Task: estimate the DFT (PBEsol) result for orthorhombic Mo5 Nb6 Rh1 (space group #71).
Answer: electronic density of states near the Fermi level (within about 0.4 eV) 0.588 states/eV per atom, G_Hill 96.65 GPa, modulus of elasticity (Hill average) 254.8 GPa, VRH Poisson's ratio 0.318, v_L (polycrystal) 6.096 km s⁻¹ and aggregate shear-wave velocity V_S 3.147 km s⁻¹